{"formula": "CaPd4P2", "sg": "P42/mnm", "case": "(001) surface, 3.7 Å film", "xc": "r2SCAN+D3(BJ)", "E_vac − E_F [eV]": 3.93}
{"formula": "Pt2Ni3Al5", "sg": "P4/mmm", "case": "(101) surface, 11.6 Å slab", "xc": "r²SCAN", "E_vac − E_F [eV]": 4.34}
{"formula": "Hf3Te2", "sg": "I4/mmm", "case": "sheet, 1 layer", "xc": "rVV10", "E_vac − E_F [eV]": 4.17}
{"formula": "CaGaAl2", "case": "(001)-oriented film, approximately 11 Å thick, indexed in the ordered unit cell, with Sn on the outermost Al sites", "xc": "v2-sregTM", "E_vac − E_F [eV]": 4.19}
{"formula": "YScAu2Ga2", "sg": "P-3m1", "case": "(11-20) surface, 8.8 Å slab", "xc": "HISS", "E_vac − E_F [eV]": 4.32}
{"formula": "YAu", "sg": "Cmcm", "case": "(100) surface, 5.5 Å slab", "xc": "r2SCAN+SOC", "E_vac − E_F [eV]": 3.48}
{"formula": "ZrNb2Mo2", "sg": "Cmcm", "case": "(001) surface, 9.3 Å slab", "xc": "HSE06", "E_vac − E_F [eV]": 4.56}
{"formula": "TiIrPdCu", "sg": "F-43m", "case": "(110) surface, 10.7 Å slab", "xc": "rev-vdW-DF2", "E_vac − E_F [eV]": 4.92}
{"formula": "Ca2AlF8", "sg": "C2/m", "case": "(100) surface, 13.1 Å slab", "xc": "mBEEF", "E_vac − E_F [eV]": 8.05}
{"formula": "FeCo5", "sg": "P4/mmm", "case": "(110) surface, 3.5 Å slab", "xc": "vdW-DF-C09", "E_vac − E_F [eV]": 4.36}
{"formula": "WPd2", "sg": "Immm", "case": "(100) surface, 4.1 Å slab", "xc": "LDA", "E_vac − E_F [eV]": 4.87}
{"formula": "Sc2Ru3Al", "sg": "Cmmm", "case": "(010) surface, 6.6 Å slab", "xc": "vdW-DF3-opt2", "E_vac − E_F [eV]": 4.57}
{"formula": "VFePt2", "sg": "Pmmn", "case": "(100) surface, 4.3 Å film", "xc": "r²SCAN", "remark": "doubtful", "E_vac − E_F [eV]": 4.87}
{"formula": "Pt2Ag3", "sg": "P42/m", "case": "(001) surface, 8.0 Å slab", "xc": "r2SCAN+SOC", "E_vac − E_F [eV]": 4.87}
{"formula": "NbW4", "sg": "C2/m", "case": "(110) surface, 8.5 Å slab", "xc": "SCAN+rVV10", "E_vac − E_F [eV]": 4.56}
{"formula": "CaY3", "sg": "P63/mmc", "case": "(10-10) surface, 12.6 Å slab", "xc": "GGA-PBEsol", "E_vac − E_F [eV]": 3.21}